First-principles data

When the reaction SiH4(g) → SiH3* + H* (dissociative adsorption) at two neighbouring rebonded atoms at a step's foot (bare Si and bare Si) on clean Si(001)-2×1 with rebonded SB steps (4.73 nm² cell) is calculated with rev-vdW-DF2//r2SCAN+rVV10 (remark: r2SCAN+rVV10 missed its lab check on barriers; a structure isn't fully relaxed; its electronic state is in doubt; the steps were kept buckled, though a level form with spins is lower in some methods), the Ea,rev is 1.92 eV.
When a Ga dangling bond (backed by two As and one O) near the interface of Al2O3 on Ga-terminated GaAs(001) (0.8 Å into the GaAs from interface 1, the upper cation-terminated (001) face of GaAs against Al2O3, total charge 0, reaction: Ga-H + H′2 → Ga-H′ + HH′) is calculated with r²SCAN (remark: one path at one site in one model; a doubtful saddle; no saddle lies above both ends; not checked against measurements), the Ea,rev is 1.02 eV.
When the etch step *WBr + *Br → WBr2(g) (the W is an adatom, and takes Br from the terrace) on W(110) with 3.5×10¹⁴ cm⁻² Br adsorbed on the terrace (1.13 nm² cell) is calculated with RPBE//r2SCAN+rVV10 (remark: not checked against measurements; a higher saddle may lie on the way), the barrier for the reverse step, starting from the adsorbed products is 0.60 eV.
When an AsGaIn≡As• centre near the interface of Al2O3 on As-terminated In0.5Ga0.5As(001) (1.3 Å into the In0.5Ga0.5As from interface 1, the upper As-terminated (001) face of In0.5Ga0.5As against Al2O3, total charge 0, reaction: As-H + HF → As-F + H2) is calculated with r²SCAN (remark: one path at one site in one model; an end point may not be fully relaxed; more than one step, with one saddle converged; not checked against measurements), the Ea,rev is 1.08 eV.
We ran RPBE on a-HfO2/a-InGaZnO4 interface with a nearby oxygen vacancy (1.5 Å into the amorphous HfO2 from interface 2, total charge 0, reaction: the O vacancy + H2 → 2 H on its cations) (remark: one path at one site in one model; not checked against measurements) and found that its Ea,rev is 0.87 eV.
When the reaction GeH4(g) → GeH3* + H* (dissociative adsorption; GeH3 goes to the Al rest atom and H to the Al adatom) at an adatom and the nearest rest atom (bare Al and bare Al) on clean AlN(0001)-2×2 with Al adatoms (1.00 nm² cell) is calculated with r2SCAN+rVV10 (remark: this method missed its lab check on barriers; one fragment hasn't reached its own site; other bonds change too; the product isn't quite the equation's), the Ea,rev is 1.41 eV.
We ran RPBE on the Si dangling bond with one Ge, one O and one Si neighbour near the interface of HfO2/SiO2 on (001)-oriented Si0.75Ge0.25 strained to Si (0.6 Å into the Si0.75Ge0.25 from interface 1, the upper (001) face of Si0.75Ge0.25 against SiO2, total charge 0, reaction: Si-H + H2O → Si-OH + H2) (remark: one path at one site in one model; the products have a lower arrangement; not checked against measurements) and found that its Ea,rev is 1.37 eV and its reaction energy, ΔE is 1.87 eV.
We ran rev-vdW-DF2//r2SCAN+rVV10 on the reaction H* + H* → H2(g) (recombinative desorption) at two neighbouring top atoms (C-H and C-H) on H-covered diamond(111) (0.88 nm² cell) (remark: r2SCAN+rVV10 missed its lab check on barriers; a spin crossing wasn't calculated; a structure isn't fully relaxed; its electronic state is in doubt) and found that its ΔE‡_rev (adsorbed products → TS) is -0.15 eV.
When Si DB with Si_2O backbonding near the HfO2/Si(001) interface (0.6 Å into the Si from interface 2, the lower (001) face of Si against HfO2, total charge 0, reaction: Si-H + H′2 → Si-H′ + HH′) is calculated with HISS (remark: one path at one site in one model; the products have a lower arrangement; the same calculation in HSE06 missed its lab check), the Ea,rev is 1.59 eV.
When near-interface V_O, amorphous HfO2 on 1L WSe2 (2.0 Å into the amorphous HfO2 from interface 1, total charge +2, reaction: H in the O vacancy + H on a nearby anion → the vacancy + H2) is calculated with HSE06+D3(BJ) (remark: one path at one site in one model; an end point may not be fully relaxed; not checked against measurements), the Ea,rev is 0.26 eV.
We ran r²SCAN on a dangling bond on an N atom bonded to two Si, near the Si4O5N2–Si(001) interface (4.6 Å into the amorphous Si4O5N2 from interface 2, total charge 0, reaction: N• + H2 → N-H + H) (remark: one path at one site in one model; not checked against measurements) and found that its Ea,rev is 0.59 eV.
We ran HISS on a 2Si+1Ga-backed N dangling-bond trap near Si3N4 on polar-face GaN (1.3 Å into the amorphous Si3N4 from interface 1, the Ga face, (0001), of GaN against Si3N4, total charge +1, reaction: N-H + H on an anion → bare N + H2) (remark: one path at one site in one model; the bonds that change differ from those named; the end is hardly a minimum; more than one step, with one saddle converged; a lower spin state wasn't relaxed; no saddle lies above both ends; not checked against measurements) and found that its Ea,rev is 0.00 eV.
We ran RPBE//r2SCAN+rVV10 on the etch step *Ti + *OH + HCl(g) + H2O(g) → *Ti-Cl + H2O(g) + H2O(g) (HCl turning OH into H2O, with H2O as the proton's relay) on anatase TiO2(001) hydroxylated to 4.7 terminal OH per nm² (1.28 nm² cell) (remark: not checked against measurements; a barrierless path may exist; a higher saddle may lie on the way; the saddle covers only a later part of the step; the saddle covers only part of the step) and found that its barrier for the reverse step, starting from the adsorbed products is 0.34 eV.
When Si DB with Si_2O backbonding near the SiO2/Si(001) interface (1.2 Å into the Si from interface 1, total charge 0, reaction: Si-H + HF → Si-F + H2) is calculated with r²SCAN (remark: one path at one site in one model; not checked against measurements), the Ea,rev is 2.35 eV.
We ran r²SCAN on a-HfO2/a-Al2O3 interface with a nearby oxygen vacancy (0.9 Å into the amorphous Al2O3 from interface 1, total charge +1, reaction: H in the O vacancy → the vacancy + H on a nearby anion) (remark: one path at one site in one model; the products have a lower arrangement; not checked against measurements) and found that its Ea,rev is 0.06 eV and its reaction energy, ΔE is 3.01 eV.
We ran rev-vdW-DF2//r2SCAN+rVV10 on the etch step (*O)3Si(NH2) + HCl(g) → (*O)3SiCl + NH3(g) (HCl replacing NH2) on hydroxylated α-cristobalite SiO2(101) (4.9 OH/nm², single silanols) (1.63 nm² cell) (remark: r2SCAN+rVV10 missed its lab check on barriers; a higher saddle may lie on the way; the saddle covers only a later part of the step; the saddle covers only part of the step) and found that its ΔE‡_rev (adsorbed products → TS) is 0.34 eV.